- hexagonal As3 Ca2 Cu1 Zn2 [P6₃/mmc, #194]: HSE computed minimum direct band gap 0.83 eV, computed electronic band gap Eg with SOC included 0.77 eV
- K2HgSnSe4 [I-42m]: HSE06+D3 computed minimum direct band gap 2.58 eV, computed electronic band gap Eg with SOC included 2.41 eV, ρ 5.54 g/cm^3, E_hull (compound itself excluded from the hull) -31 meV/atom; vs lab value: K2HgSnSe4 (tetragonal): band gap 2.01 eV, density 5.237 g/cm³ (calculated from X-ray cell)
- Cu3TaSe2S2 [Cmm2]: HSE computed minimum direct band gap 3.14 eV, computed electronic band gap Eg with SOC included 2.57 eV
- trigonal Al1 Ga1 N2 [P3m1, #156]: HSE computed minimum direct band gap 4.24 eV, ρ 4.76 g/cm^3, E_hull (compound itself excluded from the hull) 8 meV/atom
- orthorhombic Ca3 O7 Sn2 [Cmc2₁, #36]: HSE computed minimum direct band gap 4.48 eV, computed electronic band gap Eg with SOC included 4.45 eV
- CuPt-ordered Ga2AsP [R3m]: HSE computed minimum direct band gap 1.81 eV, computed electronic band gap Eg with SOC included 1.71 eV, ρ 4.71 g/cm^3, E_hull (compound itself excluded from the hull) 11 meV/atom; vs lab value: GaP0.5As0.5 (alloy, F-43m): smallest direct gap 2.04 eV (polycrystal, 1e+17 carriers per cm³, 300 K, electroreflectance), band gap 2.05 eV
- tetragonal Ga2 Si1 Te1 [I4̄2d, #122]: HSE computed minimum direct band gap 1.56 eV
- CuCd2AlTe4 [Pmn21]: HSE computed minimum direct band gap 1.85 eV, computed electronic band gap Eg with SOC included 1.61 eV